Within vdW-DF2, a sheet of SnGeTe2 (remark: doubtful) is found to have an E_vac − E_VBM of 4.86 eV.
A sheet of SrH2S2 was studied in HSE06+D3, where its E_vac − E_VBM equals 6.02 eV.
Within HSE06 hybrid DFT, a sheet of CaTlSCl (remark: doubtful) is found to have an E_vac − E_VBM of 7.60 eV.
Within HSE12s, a two-dimensional structure of Sb₂S₂Te (two layers, parallel, S over S) is found to have an E_vac − E_VBM of 6.12 eV.
Within r²SCAN+D3(BJ), a sheet of InGaSe2 (two layers, parallel, Se over Se) (remark: doubtful) is found to have an E_vac − E_VBM of 5.70 eV.
Within DFT-LDA, a two-dimensional structure of BSe (two layers, turned 180°, Se over a hollow) is found to have an E_vac − E_VBM of 5.57 eV.
Within HSE06+D3, a sheet of Ca2In2S5 is found to have an E_vac − E_VBM of 6.23 eV.
Within MS0, a two-dimensional structure of Po₂Bi₂S (two layers, parallel, Po over Bi) is found to have an E_vac − E_VBM of 4.79 eV.
A two-dimensional structure of Te₂Se was studied in r²SCAN+rVV10 (remark: doubtful), where its E_vac − E_VBM equals 5.81 eV.
Within MGGAC, a sheet of Sb2SSe2 is found to have an E_vac − E_VBM of 5.73 eV.
Within DFT-LDA, a two-dimensional structure of VSe₂H (two layers, parallel, Se over V) is found to have an E_vac − E_VBM of 5.63 eV.
Within DFT-LDA, a two-dimensional structure of CrSCl (two layers, parallel, Cl over Cl) (remark: doubtful) is found to have an E_vac − E_VBM of 6.33 eV.